Calculated properties

Task: estimate the r2SCAN+SOC result for RhAu3Cu4(100) surface (C2/m) (4.0 Å slab).
Answer: E_vac − E_F 5.1 eV

Q: What does HSE06 give for the (11-20) surface of LaAlSi2 (P-3m1) (10.4 Å film)?
A: The E_vac − E_F is 3.6 eV.

Q: What does r2SCAN+SOC give for Pd8Te(100) surface (I4/mmm) (8.3 Å slab)?
A: The E_vac − E_F is 4.7 eV.

Q: What does HSE06 give for the (10-10) surface of MoIr3 (P63/mmc) (14.2 Å film)?
A: The E_vac − E_F is 5.0 eV.

Task: estimate the r2SCAN+SOC result for MnP-type PdSi(110) surface (5.8 Å slab).
Answer: E_vac − E_F 4.8 eV

Q: What does PBEsol give for L12 Ni3Ge(311) surface (Pm-3m) (6.4 Å slab)?
A: The E_vac − E_F is 4.8 eV.

Q: What does PBEsol give for the (110) surface of RuRh2NiAl4 (P4mm) (8.4 Å film)?
A: The E_vac − E_F is 4.9 eV.

Q: What does MS0 give for a (10-10) slab of MgPdGa (film thickness ~8 Å, plane indexed on the ordered lattice, Al replacing the outermost Ga atoms)?
A: The E_vac − E_F is 4.3 eV.

Q: What does HSE06 give for Sr2Mn3As2O2(100) surface (I4/mmm) (3.9 Å slab)?
A: The E_vac − E_F is 2.6 eV.

Task: estimate the r2SCAN result for VPd5(100) surface (Cmmm) (5.8 Å slab).
Answer: E_vac − E_F 4.8 eV

Task: estimate the PBEsol result for BaAuAl2Ge(100) surface (I4mm) (8.9 Å slab).
Answer: E_vac − E_F 3.6 eV

Q: What does r2SCAN give for Ca4Zn3Sn(10-10) surface (R-3m) (4.5 Å slab)?
A: The E_vac − E_F is 2.7 eV.

Q: What does r2SCAN+SOC give for Y3PdCu2(101) surface (P4/mmm) (9.8 Å slab)?
A: The E_vac − E_F is 3.5 eV.

Task: estimate the HSE12s result for ScCoGe(10-10) surface (P-62m) (5.5 Å slab) (remark: doubtful: the cells may be in different spin or electronic states, so their differences needn't come from the stated change).
Answer: E_vac − E_F 3.7 eV

Q: What does r2SCAN+D3(BJ) give for Ti5Rh4Pt(101) surface (P4/mmm) (11.4 Å slab)?
A: The E_vac − E_F is 4.0 eV.

Q: What does r2SCAN+SOC give for Ba3Zn4Ge2(110) surface (C2/m) (4.1 Å slab)?
A: The E_vac − E_F is 1.6 eV.

Task: estimate the HSE06 result for Ni4Zn3Ge(100) surface (I4/mmm) (3.8 Å slab).
Answer: E_vac − E_F 4.4 eV

Q: What does r2SCAN give for Ti2MoAl(110) surface (P4/mmm) (13.7 Å slab)?
A: The E_vac − E_F is 4.6 eV.

Task: estimate the WC result for a neutral vacant selenium site (Va_Se) (next to 2 Ti and 1 V) in a sheet of TiV2Se6 (cell size N_atoms = 27) (remark: doubtful).
Answer: E_vac − E_F 5.1 eV

Q: What does WC give for WMo2Si6(010) surface (Fmmm) (7.8 Å slab)?
A: The E_vac − E_F is 4.5 eV.

Task: estimate the r2SCAN+SOC result for Nb6CN2(10-10) surface (P-31m) (13.8 Å slab).
Answer: E_vac − E_F 3.6 eV

Task: estimate the SCAN+rVV10 result for the (100) surface of MoCo2Ni (I-4m2) (3.5 Å film) (remark: doubtful).
Answer: E_vac − E_F 4.7 eV

Task: estimate the BEEF-vdW result for a (11-20) slab of BaYZn2Ge2 (film thickness ~8 Å, plane indexed on the ordered lattice, Hg replacing the outermost Zn atoms).
Answer: E_vac − E_F 4.0 eV

Q: What does r2SCAN give for Mn6Co5Pt(001) surface (Immm) (12.1 Å slab)?
A: The E_vac − E_F is 4.3 eV.